Q: What does RPBE give for N interstitial at the 1/2⟨111⟩ edge dislocation in Fe (Im3̄m) (Burgers vector 1/2⟨111⟩, line along ⟨112⟩, glide plane (110), one defect per 7.0 Å of line)?
A: The nearest-neighbor distance of N at the dislocation core is 1.87 angstrom, the Löwdin charge on N at the dislocation core is -0.92 e, the distance r from the core center, most stable site is 1.8 angstrom and the excess Voronoi volume of its most stable site in the clean dislocation core is 5.7 %.

Task: estimate the DFT (PBEsol) result for N interstitial at the 1/2⟨110⟩ edge dislocation in Ir (Fm3̄m) (Burgers vector 1/2⟨110⟩, line along ⟨112⟩, glide plane (111), one defect per 9.4 Å of line).
Answer: nearest-neighbor distance of N in the bulk 1.89 angstrom and Löwdin charge of N in the bulk -0.59 e

Task: estimate the r2SCAN meta-GGA result for N on C's site at the C core of the basal 90° Shockley partial in SiC (P63mc) (4H polytype, Burgers vector 1/3⟨1-100⟩, line along ⟨11-20⟩, glide plane (0001), core structure: glide set, with the double-period reconstruction, one defect per 12.3 Å of line).
Answer: d_min(N–X) in bulk, X = any neighboring atom, charge state +1 1.91 angstrom and Lowdin charge of N, bulk defect in charge state +1 -0.87 e

Q: What does r2SCAN meta-GGA give for N on As's site at the As core of the Lomer edge dislocation in GaAs (F-43m) (Burgers vector 1/2⟨110⟩, line along ⟨110⟩, glide plane (001), core structure: 5/7 ring, one defect per 16.0 Å of line) (remark: the crystal between the cell's cores is strongly sheared)?
A: The nearest-neighbor distance of N at the dislocation core, charge state 0 is 1.97 angstrom, the Löwdin atomic charge of N at the dislocation core (defect charge state 0) is -0.75 e, the core-centre distance of the minimum-energy site, charge 0 is 4.3 angstrom and the excess Voronoi cell volume in the defect-free core at its preferred segregation site (charge state 0) is -10.4 %.